Calculations on an O vacancy holding one H (charge 0; as H on metal; the missing O was bonded to 2 Ga and 1 Zn; nearest metals Ga at 2.0 Å, Zn at 2.0 Å, Ga at 2.1 Å, Ga at 3.4 Å and Zn at 3.9 Å) in amorphous multicomponent oxide with In, Ga and Zn cations in a mole ratio of 1:3:2 with r²SCAN (remark: not checked against measurements; a learned potential made the glass; this form is never the stable one in HSE06) yield an overall ESR hyperfine broadening from In, Ga and H nuclei (standard deviation σ) of 158.1 mT, a standard deviation of the full EPR spectrum due to In, Ga and H hyperfine splittings excluding the largest-contributing nucleus of 21.7 mT and a spin participation ratio (as a fraction of a cell of about 170 atoms) of 0.018.
Calculations on an O vacancy with one H 3.3 Å away (charge 0; as H on metal; the missing O was bonded to 4 Zn; the metals nearest to the vacant site are In at 1.8 Å, Zn at 2.0 Å, Zn at 2.1 Å, In at 2.5 Å and Zn at 3.4 Å) in non-crystalline In-Zn oxide of metal composition In:Zn = 1:5 with LAK on r2SCAN geometries (remark: not checked against measurements; a learned potential made the glass; it may ionize in a larger cell; this form is never the stable one in HSE06) yield an overall ESR hyperfine broadening from In, Ga and H nuclei (standard deviation σ) of 105.7 mT, a standard deviation of the full EPR spectrum due to In, Ga and H hyperfine splittings excluding the largest-contributing nucleus of 5.0 mT and a spin participation ratio (as a fraction of a cell of about 150 atoms) of 0.073.
Calculations on an O vacancy holding one H (charge 0; as H on metal; the missing O was bonded to 3 In; nearest metals In at 1.8 Å, In at 2.3 Å, In at 2.3 Å, Zn at 3.1 Å and In at 3.5 Å) in non-crystalline In-Zn oxide of metal composition In:Zn = 2:1 with LAK on r2SCAN geometries (remark: not checked against measurements; a learned potential made the glass; it may ionize in a larger cell; this form is never the stable one in HSE06) yield an overall ESR hyperfine broadening from In, Ga and H nuclei (standard deviation σ) of 259.1 mT, a standard deviation of the full EPR spectrum due to In, Ga and H hyperfine splittings excluding the largest-contributing nucleus of 87.8 mT and a spin participation ratio (as a fraction of a cell of about 170 atoms) of 0.063.
With HSE06 on r2SCAN geometries, we obtain for an O vacancy holding one H (charge 0; as H on metal; the missing O was bonded to 2 In and 1 Ga; nearest metals In at 1.7 Å, Ga at 2.0 Å, In at 2.2 Å, Zn at 3.8 Å and In at 3.9 Å) in amorphous In-Ga-Zn oxide (In:Ga:Zn = 2:1:1) (remark: not checked against measurements; a learned potential made the glass; it may ionize in a larger cell; this form is never the stable one in HSE06) an overall ESR hyperfine broadening from In, Ga and H nuclei (standard deviation σ) of 318.5 mT, a standard deviation of the full EPR spectrum due to In, Ga and H hyperfine splittings excluding the largest-contributing nucleus of 201.3 mT and a spin participation ratio (as a fraction of a cell of about 170 atoms) of 0.050.
Calculations on an O vacancy (charge +1) in amorphous multicomponent oxide with In, Ga and Zn cations in a mole ratio of 10:1:1 with HSE06 on r2SCAN geometries (remark: not checked against measurements; a learned potential made the glass; such forms are almost never the stable ones; most sites may ionize in a larger cell; some sites ionize in HSE06) yield a standard deviation of the full EPR spectrum due to In, Ga and H hyperfine coupling, averaged over 11 sites of 261.9 mT, a minimum standard deviation of the full EPR spectrum due to In, Ga and H hyperfine coupling among 11 sites of 44.7 mT, a highest root-mean-square width of the overall ESR hyperfine envelope from In, Ga and H nuclei among 11 sites of 495.8 mT and a site-to-site scatter (1σ, 11 sites) in the standard deviation of the entire EPR pattern arising from In, Ga and H hyperfine interactions of 157.4 mT.